DFT results

HCl adsorbed on hydroxylated MgO(111), with 13.1 bridging OH per nm², molecular adsorption, coverage 1.09 nm⁻² by r2SCAN+rVV10 (remark: not checked against measurements; at best metastable, as a reacted form is lower in r2SCAN+rVV10) → adsorption energy (negative if bound) -0.15 eV
Hf(OEt)4 adsorbed on amorphous Si3N4 with 4.3 NH2 and 4.3 NH per nm², coverage 0.43 per nm², intact by HSE06-D3//r2SCAN+rVV10 (remark: not checked against measurements; one small patch, and a learned potential made the glass; counts from the monomer, though the vapour can be largely dimers; the surface is metastable, as it has a lower form) → adsorption energy (negative if bound) -2.26 eV
TiCl4 adsorbed on GaAs(100)-(2×2), ending in As-S pairs, molecular adsorption, coverage 0.78 nm⁻² by r2SCAN+rVV10 (remark: not checked against measurements) → adsorption energy (negative if bound) -0.68 eV
benzene adsorbed on α-quartz SiO2(0001) with 9.7 geminal silanols per nm², molecular adsorption, coverage 0.70 nm⁻² by ωB97M-V//r2SCAN+rVV10 (remark: the same calculation in r2SCAN+rVV10 missed its lab check) → adsorption energy (negative if bound) -0.38 eV
NEt3 adsorbed on bare Co(0001), molecular adsorption, coverage 1.19 nm⁻² by rev-vdW-DF2 (remark: the same calculation in r2SCAN+rVV10 missed its lab check) → adsorption energy (negative if bound) -0.91 eV
Rh(CH₂CHCH₂)(CO)₂ on Si-terminated RhSi(011) in the MnP structure, indexed with b < a < c by rev-vdW-DF2 (remark: this method missed its lab check) → adsorption energy (negative if bound) -2.82 eV, formation energy (against Rh(s), CH4(g), H2O(g) and H2(g)) 4.85 eV
EtNH2 adsorbed on Si(100)-(2×1), with one OH and one H on each dimer, and every OH on the same side of the row, molecular adsorption, coverage 0.85 nm⁻² by rev-vdW-DF2//r2SCAN+rVV10 (remark: not checked against measurements) → adsorption energy (negative if bound) -0.83 eV
Ti(OiPr)4 adsorbed on fluorinated α-Al2O3(0001), with 15.3 bridging F per nm², molecular adsorption, coverage 0.73 nm⁻² by r2SCAN+rVV10 (remark: not checked against measurements) → adsorption energy (negative if bound) -0.82 eV
SiMe3(NHSiMe3) adsorbed on bare α-MoO3(010), molecular adsorption, coverage 0.77 nm⁻² by rev-vdW-DF2//r2SCAN+rVV10 (remark: not checked against measurements; the gap nearly closes, so it's sensitive to the cell and method) → adsorption energy (negative if bound) -0.49 eV
N₂O on the OH/H-terminated Si₀.₅Ge₀.₅(100) surface (OH on each dimer's Si, H on its Ge, on alternate sides of the row), molecular adsorption, coverage 0.82 nm⁻² by HSE06-D3//r2SCAN+rVV10 (remark: not checked against measurements; one random arrangement of the alloy; at best metastable, as a reacted form is lower in r2SCAN+rVV10) → adsorption energy (negative if bound) -0.29 eV
CF₄ on a chlorinated rutile TiO₂(110) slab with 2.6 terminal and 2.6 bridging Cl per square nanometre, molecular adsorption, coverage 0.87 nm⁻² by HSE06-D3//r2SCAN+rVV10 (remark: not checked against measurements; depends on the slab's thickness) → adsorption energy (negative if bound) -0.33 eV
AlH3(N(CH3)3) adsorbed on Al/Ni-terminated NiAl(110) precovered with 22.4 Ni per nm², 0.94 nm² cell by r2SCAN+rVV10//rev-vdW-DF2 (remark: the same calculation in rev-vdW-DF2 missed its lab check on clean surfaces; a bond is so stretched that an adsorbate may be little more than its pieces; may include the slab's own magnetism; an adsorbed state may be short-lived; it may split as it lands) → adsorption energy (negative if bound) -3.43 eV, change in adsorption energy from the clean surface (positive if weaker) -1.09 eV